Calculated properties

Calculations on an Si₂=N• dangling bond with added F near the polar-face Si$_3$N$_4$/Al$_{0.25}$Ga$_{0.75}$N interface (d = 3.3 Å into a-Si$_3$N$_4$ from the metal-polar (0001) Al$_{0.25}$Ga$_{0.75}$N interface (#1)) with HSE06 (remark: one site in one model; the site was built around H, so may be tight; a lower structure may be missing; a nearby site is lower; a lower state of another sort isn't counted; not checked against measurements) yield a binding energy (positive if bound) relative to interstitial F 4.7 Å into the amorphous Si3N4 (Fermi level at the VBM of Al0.25Ga0.75N) of 1.11 eV.